{"compound": "Pd3Ag2Sn", "space_group": "C2/m", "method": "r²SCAN", "density of states within about 0.4 eV of the Fermi level [states/eV per atom]": 0.283}